{"compound": "orthorhombic Au2Na4CSe", "space_group": "Amm2", "system": "point defect P_Se, 1 in 4", "method": "DFT (PBEsol)", "remark": "doubtful", "average DOS within approximately ±0.4 eV of the Fermi level [states/eV per atom]": 0.157}
{"compound": "trigonal W2C", "space_group": "P-31m", "system": "point defect B_C (site 1 of 2), 1 in 9", "method": "DFT (PBEsol)", "average DOS within approximately ±0.4 eV of the Fermi level [states/eV per atom]": 0.537}
{"compound": "BaLaCuBO5", "space_group": "P4bm", "system": "Ag substituting for Cu, 1 in 4", "method": "DFT (PBE)", "average DOS within approximately ±0.4 eV of the Fermi level [states/eV per atom]": 0.088}
{"compound": "orthorhombic GeC", "space_group": "Imm2", "system": "neutral point defect H_i, 30-atom cell", "method": "GFN1-xTB (tight binding)", "average DOS within approximately ±0.4 eV of the Fermi level [states/eV per atom]": 0.225}
{"compound": "monoclinic Ti5HfN6", "space_group": "C2/m", "method": "r2SCAN meta-GGA", "average DOS within approximately ±0.4 eV of the Fermi level [states/eV per atom]": 0.391}
{"compound": "delta-WN", "space_group": "P-6m2", "system": "Mo substituting for W, 5.56% Mo", "method": "DFT-LDA", "average DOS within approximately ±0.4 eV of the Fermi level [states/eV per atom]": 0.503}
{"compound": "ThAgPO", "space_group": "P4/nmm", "system": "neutral F interstitial, 32-atom cell", "method": "AM05", "average DOS within approximately ±0.4 eV of the Fermi level [states/eV per atom]": 0.208}
{"compound": "trigonal NbW3S7Se", "space_group": "P3m1", "system": "point defect Sb_S (site 5 of 7), 14.3% Sb", "method": "LDA (VWN)", "average DOS within approximately ±0.4 eV of the Fermi level [states/eV per atom]": 0.351}
{"compound": "cubic FeCo", "space_group": "Pm-3m", "system": "neutral point defect Fe_Co, 32-atom cell", "method": "DFT (PBEsol)", "average DOS within approximately ±0.4 eV of the Fermi level [states/eV per atom]": 0.713, "spin polarisation of the electronic states near the Fermi level [%]": -50.99, "net spin magnetisation per cell [μ_B]": 71.59, "maximum local spin moment [μ_B]": 2.701}
{"compound": "MnRe3Ni8In4", "space_group": "Pm-3m", "method": "DFT (PBE)", "average DOS within approximately ±0.4 eV of the Fermi level [states/eV per atom]": 1.010, "spin polarisation of the electronic states near the Fermi level [%]": -0.01, "maximum local spin moment [μ_B]": 3.782}
{"compound": "tetragonal Ti2TaBa3O9", "space_group": "P4/mmm", "method": "DFT (PBEsol)", "average DOS within approximately ±0.4 eV of the Fermi level [states/eV per atom]": 0.192}
{"compound": "trigonal Sn2Si4C3Ge3", "space_group": "P3m1", "system": "neutral point defect Sn_Si (site 1 of 4), 36-atom cell", "method": "DFT (PBE)", "average DOS within approximately ±0.4 eV of the Fermi level [states/eV per atom]": 0.120}
{"compound": "trigonal PtSTe", "space_group": "P-3m1", "method": "DFT-LDA", "average DOS within approximately ±0.4 eV of the Fermi level [states/eV per atom]": 0.417}
{"compound": "post-perovskite RhCaO3", "method": "DFT (PBEsol)", "average DOS within approximately ±0.4 eV of the Fermi level [states/eV per atom]": 0.479, "spin polarisation of the electronic states near the Fermi level [%]": -20.44, "maximum local spin moment [μ_B]": 0.545}
{"compound": "hexagonal Cu2Ba2PSb", "space_group": "P-6m2", "system": "point defect Te_Sb, 1 in 4", "method": "DFT (PBE)", "remark": "doubtful", "average DOS within approximately ±0.4 eV of the Fermi level [states/eV per atom]": 0.290}
{"compound": "monoclinic V2Mo2Se3Te5", "space_group": "Pm", "method": "DFT-LDA", "average DOS within approximately ±0.4 eV of the Fermi level [states/eV per atom]": 0.494}
{"compound": "C15 Zn2Hf", "space_group": "Fd-3m", "system": "neutral point defect O_i, 24-atom cell", "method": "DFT (PBEsol)", "average DOS within approximately ±0.4 eV of the Fermi level [states/eV per atom]": 0.700}
{"compound": "GaAl5N5P", "space_group": "P3m1", "system": "Hg substituting for Al (site 2 of 5), 1 in 15", "method": "DFT-LDA", "average DOS within approximately ±0.4 eV of the Fermi level [states/eV per atom]": 0.029}
{"compound": "trigonal Ni3Mg2CaH9", "space_group": "P-3m1", "method": "DFT (PBEsol)", "average DOS within approximately ±0.4 eV of the Fermi level [states/eV per atom]": 0.133, "excess enthalpy over a mechanical mixture of R-3m CaNiH3 and R-3m MgNiH3 [meV/atom]": 0.157}
{"compound": "monoclinic FeLiSrO3", "space_group": "P2/m", "method": "WC", "average DOS within approximately ±0.4 eV of the Fermi level [states/eV per atom]": 0.210, "spin polarisation of the electronic states near the Fermi level [%]": -98.27, "maximum local spin moment [μ_B]": 2.540}
{"compound": "tetragonal AlRe2", "space_group": "I4/mmm", "system": "neutral point defect Al_Re, 27-atom cell", "method": "r2SCAN meta-GGA", "average DOS within approximately ±0.4 eV of the Fermi level [states/eV per atom]": 0.400}
{"compound": "rhombohedral TiZr2Hf2N5", "space_group": "R3m", "system": "point defect Sn_Hf (site 2 of 2), 1 in 8", "method": "r2SCAN meta-GGA", "average DOS within approximately ±0.4 eV of the Fermi level [states/eV per atom]": 0.331}
{"compound": "trigonal W3TaS4Se4", "space_group": "P3m1", "system": "point defect In_W (site 3 of 3), 1 in 9", "method": "DFT-LDA", "average DOS within approximately ±0.4 eV of the Fermi level [states/eV per atom]": 0.337}
{"compound": "α-Co", "space_group": "P6_3/mmc", "system": "under -3% of biaxial strain in the (0001) plane", "method": "PBE+rVV10L", "average DOS within approximately ±0.4 eV of the Fermi level [states/eV per atom]": 1.020, "spin polarisation of the electronic states near the Fermi level [%]": -55.02, "maximum local spin moment [μ_B]": 1.589, "experiment": "unstrained Co (P63/mmc): ordered moment 1.72 μB (for Co, 0 K, neutron diffraction)"}